Calculated properties

Na4Br3Cl (space group Pm-3m) by SCAN (remark: doubtful: it includes the strain energy of another functional's geometry) -> ΔE_mix vs. Fm-3m NaBr and Fm-3m NaCl 9.471 meV per atom